Crystal; Space group; Theory; Result
Zn₂InGa₅; Immm, orthorhombic; r²SCAN; bulk modulus 56 GPa
Co₅(P₂O₇)₄; P-1, triclinic; r²SCAN+U; energy of formation -1.91 eV per atom